Computed values

o-hafnium oxide in No. 29, vacant O site (Va_O), O site, CN = 4 (Hf), d_avg = 2.18 Å, M = 1 μB (q = +1), 0 μB (q = 0), metastable at q = +1 by DD-r2SCAN (remark: such values missed their lab check) → 0 K emission peak width (FWHM) for capture of a CBM electron by the +1 charge state 0.48 eV, emission FWHM at 0 K for hole capture in charge state 0 0.49 eV
diamond cubic Si in Fd-3m, Mg on Si's site, net spin 3 μB at charge +1 and 2 μB at charge 0 by DD-r2SCAN (remark: the spin is unsure; such values missed their lab check) → 0 K emission peak width (FWHM) for capture of a CBM electron by the +1 charge state 0.14 eV
diamond (carbon), substitutional Ni atom (Ni_C), net magnetization 2 μB (q = 0), 3 μB (q = -1) by DD-r2SCAN (remark: the spin is unsure; such values missed their lab check) → 0 K emission peak width (FWHM) for capture of a CBM electron by the 0 charge state 0.24 eV, emission FWHM at 0 K for hole capture in charge state -1 0.23 eV
4H-silicon carbide in No. 186, Si-site Pt (Pt_Si), at the h site of Si, total magnetic moment 3 μ_B for q = -1 and 2 μ_B for q = -2 by HSE06 hybrid DFT (remark: such values missed their lab check) → emission FWHM at 0 K for hole capture in charge state -2 0.32 eV